{"compound": "monolayer Sb2Te3 on W(111)", "method": "r²SCAN+rVV10", "remark": "the sheet didn't stay whole", "work per unit area to rigidly separate the interface [J m-2]": 4.14, "interface distance d [Å]": 1.69, "work function Φ of the contact [eV]": 4.22, "vacuum level change (sheet-covered minus bare surface) [eV]": 0.384}
{"compound": "R-3c Ga2O3(0001) on P-3m1 HfS2(0001)", "method": "r²SCAN+rVV10", "work of interfacial separation [J m-2]": 0.437, "shortest distance across the interface [Å]": 2.70, "potential step due to the interface dipole [eV]": 0.623}
{"compound": "I41/amd Sn(101) on P63/mmc AgCoO2(0001)", "method": "r²SCAN+rVV10", "shortest distance across the interface [Å]": 2.10, "potential step due to the interface dipole [eV]": -0.0931}
{"compound": "F-43m ZnS(110) on I-42d MgGeAs2(100)", "method": "r²SCAN+rVV10", "work of interfacial separation [J m-2]": 0.533, "shortest distance across the interface [Å]": 2.27, "potential step due to the interface dipole [eV]": 0.135}
{"compound": "hexagonal Ti2AlC (0001) deposited on orthorhombic Ag3PSe4 (010)", "method": "r²SCAN+rVV10", "remark": "this method failed a lab check: work of separation", "work of interfacial separation [J m-2]": 3.60}
{"compound": "Pm-3m NdB6(111) on P3121 BaZnO2(0001)", "method": "r²SCAN+rVV10", "remark": "this method failed a lab check: work of separation", "work of interfacial separation [J m-2]": 1.88}
{"compound": "TiSi2-type RuAl2 (101) deposited on orthorhombic BaBr2 (001)", "method": "r²SCAN+rVV10", "work of interfacial separation [J m-2]": 0.554, "shortest distance across the interface [Å]": 2.76, "potential step due to the interface dipole [eV]": 1.04}
{"compound": "fcc Au (100)/SnSe (010) [Cmcm]", "method": "r²SCAN+rVV10 with HSE06 band edges", "remark": "this method failed a lab check: a barrier's change between two metals on one substrate", "Schottky barrier Φn [eV]": 0.252, "Schottky barrier Φp [eV]": 0.237}
{"compound": "bcc Ta (110) deposited on PuBr3-type DyCl3 (010), fit 2", "method": "r²SCAN+rVV10", "shortest distance across the interface [Å]": 2.56, "potential step due to the interface dipole [eV]": 1.09}
{"compound": "bilayer with GaS on top of HfSe3", "method": "r²SCAN+rVV10 with HSE06 band edges", "remark": "this method failed a lab check: barrier for holes", "valence band lineup (HfSe3 measured from GaS) [eV]": 1.13}
{"compound": "Pd(001) on LiF(001) (rock salt structure)", "method": "r²SCAN+rVV10 with HSE06 band edges", "Schottky barrier Φn [eV]": 6.83}
{"compound": "cubic LaAlO3 (110) deposited on olivine-type Ca2GeO4 (010)", "method": "r²SCAN+rVV10", "work of interfacial separation [J m-2]": 1.72, "shortest distance across the interface [Å]": 2.00, "potential step due to the interface dipole [eV]": 1.60}